DFT results

The reaction SiCl2(g) + H* → SiHCl2* (insertion in a surface bond) at a surface Si atom on Si(001)-(2×1):H at an in-plane strain of −3.0% (surface cell area 2.22 nm²) was studied in r2SCAN+rVV10, where its ΔZPE‡ (transition state minus adsorbed state) equals -0.02 eV, its ZPE correction to the transition state energy, referenced to the separated reactants equals -0.01 eV, its ZPE contribution to the adsorption energy of the precursor state before reaction equals 0.02 eV and its change in the product's energy relative to the separated reactants on including ZPE equals 0.07 eV. Within r2SCAN+rVV10, the etch step (*O)2SiF2 + FNO(g) → (*O)SiF3 + *ONO (FNO breaking the Si-O back bond; once the site has reacted with 1 HF) on (101) surface of α-cristobalite SiO2 with 4.9 fluorine atoms per square nanometer (1.63 nm² supercell) is found to have a ΔZPE‡ (relative to the adsorbed state) of 0.02 eV, a zero-point energy correction to the TS energy with respect to the isolated reactants of 0.05 eV, a zero-point contribution to the adsorption energy of the reactant of 0.02 eV and a zero-point term in the energy of reaction, referenced to the separated reactants of 0.04 eV.